rev-vdW-DF2 run on CH3OH(ads) → CH3O(ads) + H(ads) on Si-terminated RhSi(011) (MnP type, axes b < a < c) (remark: this method missed its lab check) finished: Ea from the adsorbed reactant = 0.27 eV, TS energy vs. gas-phase reactant = -0.63 eV
PBEsol run on hydroxylated α-Al2O3(0001), with 15.3 bridging OH per nm², band of the bend of OH bonded to two Al (mixed with the symmetric N-C stretch of CH3 bonded to N; rock of CH3 bonded to N; the higher in wavenumber of 2 such; 2 modes per cell) at the reacting site after the step O-H* + SiMe2(NMe2)2 → O-SiMe2(NMe2)* + HNMe2, 1.4 nm² cell (remark: such values missed their lab check in r2SCAN+rVV10; the product may have lower forms) finished: mean harmonic wavenumber weighted by IR intensity = 1006 1/cm
transition-state theory on HSE06-D3(BJ)//r2SCAN+rVV10 run on α-cristobalite SiO2(101) surface with 4.9 single silanols/nm², etch step (*O)3SiH + HF(g) → (*O)3SiF + H2(g) (HF replacing H), simulation box with 1.63 nm² in-plane area (remark: r2SCAN+rVV10 missed its lab check on barriers) finished: log10 of the rate of passage through the TS in s⁻¹ per free site from the gas-phase reactant at 1 Torr and 250 °C = -8.8, log10 of the rate of passage through the TS in s⁻¹ per free site from the gas-phase reactant at 1 Torr and 600 °C = -4.1, log10 k (k in s⁻¹, reaction from the adsorbed state, 25 °C) = -17.9, log10 k (k in s⁻¹, reaction from the adsorbed state, 250 °C) = -4.8, log10 k (k in s⁻¹, reaction from the adsorbed state, 600 °C) = 2.2
r2SCAN run on N on O's site in amorphous InGaZnO4 (cooled at 3 K/ps), at an O site originally bonded to Ga at 1.84 Å, In at 2.06 Å, In at 2.12 Å (remark: a learned potential made the glass; not checked against measurements, and a related check on crystals missed; one site in one model) finished: O vacancy filling energy relative to ½N2 (q = 0 empty, q = -1 filled, EF at the CBM, negative if exothermic) = 0.18 eV, O vacancy filling energy relative to ½N2 (q = +2 empty, q = -1 filled, EF at the CBM, negative if exothermic) = 0.49 eV
DD-r2SCAN run on c-silicon, Fe_Si defect, lowest-energy configuration for each charge state (remark: the spin is unsure) finished: (+1/0) defect level above the top of the valence band = 0.13 eV, pressure dependence of the (+1/0) level above EV, d(ET − EV)/dP = 2 meV/GPa, shift per unit pressure of the (+1/0) trap depth measured from the conduction band edge, EC − ET = -19 meV/GPa; vs observed: Si (Fd-3m): defect level above the valence band = 0.39 eV (for Fe, donor)
DD-PBE0 run on amorphous Ga2O3 containing an O_i defect, EF = Ec, μ = ½E(O2), O_a–O_b peroxo species when q = 0, r(O_a–Ga) = 1.95, 2.10 Å, r(O_b–Ga) = 1.93, 2.01 Å (remark: a learned potential made the glass; not checked against measurements, and a related check on crystals missed; a single hole may be bound too weakly; one site in one model) finished: defect formation energy, q = -1 = -1.24 eV
optB88-vdW//rev-vdW-DF2 run on reaction Ru(EtCp)2* → Ru(EtCp)* + (EtCp)* on Ru(0001) precovered with 0.6 (EtCp) per nm², slab area 1.59 × 10⁻¹⁴ cm² per cell (remark: the same calculation in rev-vdW-DF2 missed its lab check on clean surfaces' barriers; any barrier to entering the layer is left out; DFT didn't follow the whole path) finished: TS energy vs. gas-phase reactant = 0.05 eV
r2SCAN-D4//ωB97X-D3(BJ) run on gas-phase dissociative electron attachment e⁻ + ZnMe(NEtMe) → ZnMe⁻ + NEtMe (remark: not checked against measurements) finished: reaction threshold energy from thermochemistry at 0 K = 2.08 eV